DFT results

Si dangling bond with mixed back-bonding (two C, one N) near nitrided-SiO2-covered 4H-SiC(11-20), 0.6 Å into the 4H-SiC from interface 1, total charge +1, reaction: among the atoms of Si-H, a step that forms C-H by HISS (remark: one path at one site in one model; a more direct path may be much lower; the same calculation in HSE06 missed its lab check) => energy of the transition state relative to the neutral passivated site alone and a hole at the valence edge of 4H-SiC 2.03 eV